derived from a search for surface states (r2SCAN) run on Be2GaPN4 (space group Pnma) finished: surface-to-bulk band gap ratio (semilocal DFT) = 93 %
DFT-r2SCAN run on CsNb12C6O6(0001) surface (space group P-31m) finished: work function Φ = 1.4 eV
DFT-r2SCAN run on HfTiGa4(116) surface (space group I-4m2) finished: molecular N2 adsorption energy (DFT, r2SCAN) = -0.93 eV
DFT-r2SCAN run on Ca15Ti15Ru2O48 (space group P1) finished: magnetization M = 0.0 μB/atom
r2SCAN+rVV10 run on LiCuZn4In2Te8 (space group P-42m) finished: rigidity modulus = 20 GPa, elastic modulus = 53 GPa
DFT-r2SCAN run on HoPdSb (space group P6_3mc) (remark: 4f moments left out) finished: magnetization M = 0.0 μB/atom
DFT-r2SCAN run on Nb3Co2NiSi3 (space group Pnma) finished: E_form = -0.7 eV/atom
r2SCAN+rVV10 run on VS2 (space group P31m) finished: volume = 18 Å³/atom
r2SCAN+rVV10 run on AgMo2(PO4)3 (space group C2/c) finished: magnetization M = 0.0 μB/atom
HSEsol run on Ag16In16TeSe16S15 (space group P2) finished: E_form = -0.5 eV/atom
DFT-r2SCAN run on Sr2CuInO4 (space group P2_1/c) finished: mass per unit volume = 5.27 g/cc, decomposition energy ΔEd (compound minus competing phases) = 100 meV per atom, cohesive energy of the solid = 4.76 eV/atom
DFT-r2SCAN run on La2Cu6Ti7TaO24 (space group R-3) finished: volume = 11 Å³/atom